| Formula | Symmetry | System | Theory | Remark | Result |
|---|---|---|---|---|---|
| NbS₂Se₂W | Pm, No. 6 | P_{S} defect (site 1 of 4), 25% P doping | r2SCAN+D3(BJ) | doubtful: the cells may differ in a second way, such as a distortion that only some of them made, so their differences needn't come from the stated change | average of the 3 shortest interatomic distances from the doping site 2.428 angstrom; ΔV/V (per-atom volumes) -2.652 % |
| Hf₃N₄O₆Ti₃ | Amm2, No. 38 | P_{O} defect (next to 1 Hf and 2 Ti), 1 in every 18 substituted | DFT-r2SCAN | doubtful: the cells may differ in a second way, such as a distortion that only some of them made, so their differences needn't come from the stated change | average of the 3 shortest interatomic distances from the doping site 2.135 angstrom |
| BInP₂ | R3m, No. 160 | C_{P} defect (3-fold site), biaxially strained by -1% in the ordered crystal's own (0001) plane, 1 out of 14 | DFT-PBE | - | average of the 3 shortest interatomic distances from the doping site 1.672 angstrom; ΔV/V (per-atom volumes) -1.817 % |
| orthorhombic GeS | Pnma | Ag substituting for Ge, 25% Ag | rev-vdW-DF2 | - | average of the 3 shortest interatomic distances from the doping site 2.671 angstrom; ΔV/V (per-atom volumes) -6.173 % |
| WSTe | P-3m1 | I substituting for Te, under -2.25% of biaxial strain in the (0001) plane (on the ordered crystal's own axes), 1 in 8 | PBE+D3(BJ) | doubtful | average of the 3 shortest interatomic distances from the doping site 2.775 angstrom |